Calculations on the (11-20) facet of Ge<sub>3</sub>Si<sub>2</sub>C (space group P3m1) (d<sub>slab</sub> = 7.4 Å) with r²SCAN yield a density of states within about 0.2 eV of the Fermi level of 0.211 states/eV per atom.

Calculations on Y3AuAl3Si2 (space group P-62m) with r²SCAN+SOC yield a density of states within about 0.2 eV of the Fermi level of 0.476 states/eV per atom.